Computed values

[PBE+D3(BJ)] Sn4S3Se2Te3 (Pm), Br substituting for Se (site 1 of 2), 1 in 4: substitutional energy = -0.6 eV
[PET-OMat-S+D3(BJ) (machine-learned potential)] TiSnS3Se (P3m1), selenium-site bromine, 1 in every 4 substituted: substitutional energy = -0.7 eV
[MACE-MPA-0+D3(BJ) (machine-learned potential)] ordered GaTe0.75Se0.25 (P-3m1), tellurium-site bismuth (site 3 of 3), 1 in every 18 substituted: substitutional energy = 1.1 eV
[r²SCAN] B27-titanium monoboride, titanium-site hafnium, 1 in every 16 substituted: substitutional energy = 0.5 eV
[r²SCAN] Na4HgP2 (R-3m), phosphorus-site germanium, 1 in every 8 substituted: substitutional energy = 1.7 eV
[GGA-PBE] SrZn2Sb2 (P-3m1), zinc-site copper, 1 in every 12 substituted: substitutional energy = 0.5 eV
[PET-OMat-S (machine-learned potential)] PbSi5C6 (Cm), P substituting for Si (site 3 of 5), 1 in 10: substitutional energy = 1.4 eV
[GGA-PBEsol] Al2B3As5 (Cm), S substituting for As (site 4 of 5), 1 in 15: substitutional energy = 0.9 eV
[MACE-MPA-0 (machine-learned potential)] Ge2SbGaTe4Se (P3m1), antimony-site tin, 1 in every 4 substituted (remark: doubtful: it includes the strain energy of another functional's geometry): substitutional energy = -0.2 eV
[GGA-PBEsol] Ba6N2SbBi (P-6m2), nitrogen-site oxygen, 1 in every 6 substituted (remark: doubtful: it includes the strain energy of another functional's geometry): substitutional energy = -3.4 eV
[GGA-PBE] rocksalt tin(II) selenide, tin-site bismuth, 1 in every 16 substituted (remark: doubtful): substitutional energy = 0.7 eV
[r²SCAN] MgSnSb2 (R3m), tin-site bismuth, 1 in every 7 substituted: substitutional energy = 0.6 eV